r²SCAN+rVV10 predicts that MgHgSe2 [Cm] has an electron band mass of 0.14 m_e.
r²SCAN+rVV10 gives Ba$_2$ZnTeS$_5$ [No. 36] an electron band mass of 0.46 m_e.
r²SCAN gives Ca2YW2O8(AsO4) [I41/a] an electron band mass of 2.90 m_e.
r²SCAN predicts that KBe2AlF8 [R-3m] has an electron band mass of 0.65 m_e.
r²SCAN predicts that LiRaLaTeO$_6$ [No. 216] has an electron band mass of 39.00 m_e.
r²SCAN+rVV10 predicts that C9H4ClErN2O8 [P-1] has an electron band mass of 16.00 m_e.
r²SCAN gives CsSr$_2$OsO$_5$ [No. 71] an electron band mass of 2.10 m_e.
r²SCAN gives Th2N2Se [P63/mmc] an electron band mass of 0.62 m_e.